{"compound": "SiO2/4H-SiC structure with polar interfaces", "system": "added Cl atom (bonded to 1 Si at 2.01 Å; 5.5 Å into the amorphous SiO2 from the interface at the Si face (0001) of 4H-SiC) at a Si dangling bond (backed by three O) with added Cl (charge 0; 5.0 Å into the amorphous SiO2 from the interface at the Si face (0001) of 4H-SiC) in a stack", "method": "HSE06", "remark": "one small model of the interface", "chlorine partial atomic charge (IAO scheme, ground state) [e]": -0.27}
{"compound": "antiferrodistortive STO", "system": "Rh_{Ti} defect, charge +1, spin 1, about C1 symmetry, nucleus: O with 1 Rh at 1.86 Å, 1 Ti at 2.16 Å and 2 Sr at 2.69 Å, 1.86 Å from the atom with the most spin", "method": "HSE06", "remark": "some of the distortion may be the host's own", "spin-up minus spin-down p occupation in the atom's PAW sphere [electrons]": 0.270}
{"compound": "Al diffusion along the Ir(111)/Si-terminated 3C-SiC(111) coincidence interface", "system": "4:3 lattice match, 30° rotation, strains of 1.9% and 1.9% in SiC", "method": "PBEsol", "remark": "the same calculation in r2SCAN missed its lab check; an idealized interface", "segregation energy, E_seg, with respect to the most stable bulk site in Ir (negative for attraction) [eV]": -0.29}
{"compound": "[Ru(C3H4N2)2(H2O)4]²⁺ complex in water", "system": "octahedral, singlet, ligand bound by 2 ring N, protonated at ring N ×2; ligand, in any protonation state: imidazole", "method": "B3LYP-D4/C-PCM with 12 explicit outer waters", "Ru–N(ligand ring) bond length (mean) [Å]": 2.036, "average Ru–OH₂ bond length [Å]": 2.176, "number of H-bonds donated to outer-shell waters": 9, "number of HOH···solute hydrogen bonds from the outer waters": 3}
{"compound": "free-standing (101) slab of tetragonal (P42/nmc) Hf0.5Zr0.5O2 with 6 cation layers", "system": "indexed on a 3.6 × 3.6 × 5.2 Å cell, Hf and Zr in alternate planes, 1×2 cell, bare, doped with 2 La for Hf and 1 O vacancy per 90 Å² cell, dopants in the middle layers", "method": "r2SCAN on r2SCAN+rVV10 geometries", "remark": "not checked against measurements; the doped film is only metastable", "energy of solution of lanthanum from hexagonal La2O3, forming monoclinic HfO2 [eV per La]": 0.084}
{"compound": "hydroxylated monoclinic HfO2(-111) slab carrying 2.3 bridging and 2.3 terminal OH groups per square nanometer", "system": "band of the bend of OH bonded to two Hf (the 2nd highest in wavenumber of 4 such; one mode per cell) at the reacting site after the step O-H* + O-Hf(OH)3* → (O)2Hf(OH)2* + H2O (earlier: HfCl4 binds at O-H and loses Cl as HCl, then H2O replaces the grafted group's Cl with OH, releasing HCl (three times)), lateral cell size 1.3 nm²", "method": "rev-vdW-DF2", "remark": "not checked against measurements; the product may have lower forms", "integrated IR absorption intensity per cell, polarised along the surface normal [km/mol]": 21}
{"compound": "Si3H8* → SiH3SiH2* + SiH3* step on Si-terminated tetragonal-phase MoSi2(112) at an F pre-coverage of 14.5 nm⁻²", "system": "simulation cell of 1.24 nm² in the surface plane", "method": "optB88-vdW//rev-vdW-DF2", "remark": "not checked against measurements; the surface itself rearranges; the layer rearranges into a lower form than its reference; the layer rearranges into a higher form than its reference, and a lower one may exist; an adsorbed state may be short-lived; the layer has a lower arrangement that the search missed; may include a further rebuilding of the surface", "reaction energy for separately adsorbed reactants and products [eV]": 0.59}
{"compound": "clean (10-10) surface of AlN", "system": "surface Al atom (bonded to 3 N, and to N of the adsorbate; 0.1 Å above the adsorbate-free surface's top heavy atom) beside intact adsorbed SiMe3(NHSiMe3), at a coverage of 0.59/nm²", "method": "HSE06 ΔSCF on r2SCAN+rVV10 geometries", "remark": "its lab check passed, but had no case like this; its calibration, in a metal, may not carry over; at best metastable, as a reacted form is lower", "BE(Al 2p3/2) relative to E_vac of the surface prior to adsorption (single-line experimental calibration) [eV]": 77.86}
{"compound": "polar orthorhombic (Pca21) ZrO2 with La on 6.25% of the cation sites and Cl on 3.12% of the anion sites", "system": "stress-free, one quasi-random Zr30La2O62Cl2 cell", "method": "PBEsol", "remark": "not checked against measurements", "lattice constant a [Å]": 5.318, "b lattice parameter [Å]": 5.116, "lattice constant c [Å]": 5.132}
{"compound": "monoclinic BiSbTe3", "space_group": "No. 10", "system": "Zr_{Sb} defect, atomically ordered alloy", "method": "DD-RSH-CAM", "remark": "a further charge may be stable; this method missed its lab check", "upper limit of the stable charge-state range [e]": 1, "lowest stable charge state [e]": 0.00}
{"compound": "reaction Hf(CH3O)(MeCp)2* → Hf(MeCp)2* + CH3O* on Si-terminated HfSi(210) (axes b < c < a)", "method": "r2SCAN+rVV10//rev-vdW-DF2", "remark": "the same calculation in rev-vdW-DF2 missed its lab check", "activation energy (Ea) relative to the adsorbed reactant state [eV]": 1.36}
{"compound": "beta-Ga2O3", "space_group": "C2/m", "system": "Ca on Ga's site next to Ti on Ga's site, charge +1, spin 1/2, on the Ga site with 6 O at a mean 2.00 Å and the Ga site with 6 O at a mean 2.00 Å, about C1 symmetry, nucleus: Ti with 6 O at 1.81 to 2.11 Å, part of the defect, 5.12 Å from the atom with the most spin", "method": "DD-PBE0 on HSE06 geometries", "remark": "not checked against measurements", "⁴⁷Ti quadrupolar coupling constant [MHz]": 12.9}
{"compound": "interstitial H in amorphous InGaZnO4 of low density (4.75 g/cm³)", "system": "168-atom sample no. 1", "method": "HSE06 + transition-state theory with r2SCAN prefactors", "remark": "a learned potential made the glass; the activation energy is too high, to judge by measurements", "log10 of the effective defect diffusivity in cm²/s at 100 °C, Fermi level at the conduction band minimum, including trapping at charge -1": -15.7}
{"compound": "Ni(CH2CHCH2)Cp adsorbed on Al/Ni-terminated NiAl(110) precovered with 3.0 (Cp) per nm²", "system": "1.64 nm² cell", "method": "rev-vdW-DF2", "Bader charge on the adsorbate (net) [e]": 0.00, "adsorption-induced work function change [eV]": -0.07, "highest adsorbate normal-mode frequency (harmonic approximation) [cm^-1]": 3156}
{"compound": "clean Ag(111) surface", "system": "band of the symmetric C-H stretch of CH3 bonded to Si (3 modes per cell) at the reacting site after the step SiMe3(NMe2) → SiMe3* + NMe2*, lateral cell size 1.2 nm²", "method": "PBEsol", "remark": "the product may have lower forms", "average bond length for the stretching mode [Å]": 1.106}
{"compound": "clean GaP (110)", "system": "reaction As (adatom) + P (top layer) → As (top layer) + P (adatom) (an adatom's exchange into the top layer), 1.25 nm² slab cell", "method": "HSE06-D3(BJ)//r2SCAN+rVV10", "remark": "not checked against measurements", "ΔE_rxn [eV]": 0.33}
{"compound": "amorphous 1:4:1 indium-gallium-zinc oxide", "system": "O atom (bonded to 2 In and 2 Zn; 2.73 Å from the defect) at interstitial H (charge -1; as H on metal; nearest metals In at 1.8 Å, Ga at 2.2 Å, Ga at 2.5 Å, Ga at 2.7 Å and In at 2.8 Å)", "method": "LAK on r2SCAN geometries", "remark": "such values missed their lab check; a learned potential made the glass; usually not the lowest form at this charge; includes a lasting rearrangement of the glass", "nuclear quadrupole coupling constant C_Q of ¹⁷O [MHz]": 1.95}
{"compound": "gaseous Si(iBu)Cl3", "system": "name: trichloro(isobutyl)silane", "method": "binary-encounter-Bethe (BEB) theory on G0W0 levels//ωB97X-D3(BJ)", "remark": "not checked against measurements", "total ionisation cross section σ_ion for 100 eV electrons [Å²]": 23.3, "total ionisation cross section σ_ion for 200 eV electrons [Å²]": 18.1, "total ionisation cross section σ_ion for 500 eV electrons [Å²]": 10.4, "total ionisation cross section σ_ion for 1000 eV electrons [Å²]": 6.23}
{"compound": "interstitial H in amorphous In-Si oxide (In:Si = 14:1)", "system": "charge -1, as a hydroxyl whose O is bonded to In at 2.14 Å, In at 2.38 Å, In at 2.63 Å, with the next O 1.72 Å from H", "method": "r2SCAN", "remark": "a learned potential made the glass; this method's wavenumbers just missed their lab check", "ω(O-H), harmonic stretch [cm^-1]": 3374, "R_O-H [Å]": 0.981, "q_Bader(H) [e]": 0.58}
{"compound": "O-vacancy defect near the interface of an amorphous Al2O3 film on amorphous SiO2", "system": "2.1 Å into the amorphous Al2O3 from interface 1, total charge +2, reaction: H in the O vacancy + H on a nearby anion → the vacancy + H2", "method": "HSE06 + transition-state theory with a kT/h prefactor", "remark": "one path at one site in one model; an end point may not be fully relaxed; may include a change elsewhere in the stack; not checked against measurements", "log10 of the ZPE-corrected reverse rate constant in s⁻¹ at 125 °C": 0.1, "log10 of the ZPE-corrected reverse rate constant in s⁻¹ at 400 °C": 5.6}
{"compound": "Si substituting for Co at the coincidence interface of B20 CoSi(001) with TiN(001)", "system": "0.77 nm² per antisite atom, 4:9 surface unit cells, rotation angle 0°, misfit strains of -2.4% and -2.4% taken up by TiN", "method": "RPBE", "remark": "not checked against measurements; an idealized interface, with no sites tried inside the TiN; the interface was relaxed in a higher electronic state", "lowest segregation energy, referenced to a substitutional site in bulk CoSi (negative values favour segregation) [eV]": -1.64}
{"compound": "NbSi2", "space_group": "P6222", "system": "dissolved Ga, rich limits set by the pure elements or spontaneous vacancies, ignoring other compounds", "method": "RPBE on r2SCAN geometries", "remark": "the same calculation in r2SCAN missed its lab check", "Q (V_Si mechanism, equilibrium, Nb-rich, from the most stable site) [eV]": 2.19, "activation energy for Si-vacancy-mediated diffusion at equilibrium under Si-rich conditions, referenced to the most stable site [eV]": 2.98}
{"compound": "clean Ni(111) surface", "system": "C atom (in C6H18N3Ti; bonded to 3 H and N; one of 6 alike) of the adsorbed product of the step Ti(NMe2)4 → Ti(NMe2)3* + NMe2*, at a coverage of 1.20/nm²", "method": "PBEsol ΔSCF on r2SCAN+rVV10 geometries", "remark": "its lab check passed, but had no case like this; the product may have lower forms; the hole is probably overscreened in this small cell; a charge-transfer final state, so the main line may lie higher", "C 1s core-level binding energy relative to EF (calibrated against one experimental peak) [eV]": 285.93}
{"compound": "H3PO4-induced cleavage of the Sn-O bond in the Sn(OH)3-OZn(OH)(H2O)2 cluster model of an In, Ga, Zn or Sn oxide (e.g. IGZO or ITO), in aqueous solution", "system": "extra explicit waters: 3, etchant: 1 M, path: new group binds to the metal first", "method": "LC-ωPBE-D3(BJ)/SMD//B3LYP-D4", "remark": "this method missed its lab check; the change with temperature is unreliable; the metal has fewer neighbors than in many solids, so may react far more easily than its film; the metal may hold too few waters; ωB97M-V's barriers on metals are below measured ones; forms with a further bridge, which can be much lower, were left out", "log10 of the pseudo-first-order Eyring rate constant per bond in s⁻¹ at 80 °C and 1 mol/L etchant": 6.0, "log10 of the pseudo-first-order Eyring rate constant per bond in s⁻¹ at 160 °C and 1 mol/L etchant": 7.4}